GeSnSiN4 (I212121, No. 24)
functional: DFT-LDA
electron effective mass: 0.29 mₑ

ordered In0.75Ga0.25Sb (P-43m, No. 215)
functional: PET-MAD-S 1.6 (machine-learned potential)
Poisson's ratio ν_H in the Hill approximation: 0.287
estimated Vickers hardness (empirical correlation): 3.270 GPa
longitudinal sound speed in the polycrystalline material: 3.598 km/s
polycrystalline shear wave velocity: 1.967 km/s
elastic-constant Debye temperature T_D: 202.7 K

LaNi2Si (R-3m, No. 166)
functional: GGA-PBEsol
mean density of states in a window of roughly ±0.4 eV centred on E_F: 0.734 states/eV per atom

InGa2As3 (Imm2, No. 44), (100) surface, 6.1 Å thick film
functional: HSE06@PBE
electron affinity (EA): 4.5 eV

Al3PAs2 (P3m1, No. 156), (11-20) surface, 8.0 Å thick film
functional: SevenNet-l3i5 (machine-learned potential)
surface energy γ: 0.7 J/m²

rutile-type CrO2, (001) surface, 7.2 Å thick film
functional: r²SCAN
electron affinity (EA): 6.3 eV

Cu2AlN2I (I-4m2, No. 119), (100) surface, 7.6 Å thick film
functional: GGA-PBE
surface energy γ: 0.0 J/m²

VF2 (P42/mnm), neutral H interstitial, 24-atom cell
functional: GGA-PBE
total spin magnetic moment of the cell: 23 μ_B
largest local magnetic moment (spin contribution): 2.687 μ_B

InGaAl2N4 (Cm), neutral Ga vacancy (site 1 of 2), 32-atom cell
functional: GGA-PBE
total spin magnetic moment of the cell: 3 μ_B
largest local magnetic moment (spin contribution): 0.488 μ_B

ordered Sc0.5In0.5N (P4/mmm, No. 123), (110) surface, 11.4 Å thick film
functional: PBE+D2
electron affinity (EA): 3.7 eV

AlBN2, (11-20) film, about 7 Å thick (on the ordered crystal's own axes), with Sc for the outermost Al
functional: GGA-PBE
IP: 3.3 eV

Ga2AlN2P (P3m1)
functional: GGA-PBE
mean density of states in a window of roughly ±0.4 eV centred on E_F: 0.067 states/eV per atom

NaSc2AgO4 (C2/m, No. 12)
functional: GGA-PBEsol
lowest optical phonon frequency at Γ (imaginary shown as negative): 46.24 cm-1

t-ZrO2, (101) surface, 8.8 Å thick film
functional: HSE
IP: 7.8 eV

corundum-type In2O3 (R-3c, No. 167), (0001) surface, 9.7 Å thick film
functional: r²SCAN
remark: doubtful: it includes the strain energy of another functional's geometry
surface energy γ: 1.4 J/m²

HfReS2Te2 (Imm2, No. 44), (110) surface, 10.5 Å thick film
functional: WC
remark: doubtful: it includes the strain energy of another functional's geometry
surface energy γ: 0.5 J/m²